Simulation summary

According to r2SCAN+rVV10, CoMn2O4 in Imma has a magnetic moment of 0.71 μB/atom. Experimentally, CoMn2O4 (spinel) has a saturation moment per atom of 0.014 μB (4 K). According to HSE06 hybrid DFT, Cd3TiO5 in P3m1 has a magnetic moment of 0.00 μB/atom.